Simulation summary

According to HISS, FePd4Co2Pt2 [C2/m] (remark: doubtful: it includes the strain energy of another functional's geometry) has an enthalpy of mixing ΔH_mix from the C2/m end members FePd4Pt4 and FePd4Co4 of -117.0 meV atom⁻¹.
At the r²SCAN level, FePd4CoPt3 [Cm] (remark: doubtful: it includes the strain energy of another functional's geometry) shows an enthalpy of mixing ΔH_mix from the C2/m end members FePd4Pt4 and FePd4Co4 of -15.76 meV atom⁻¹.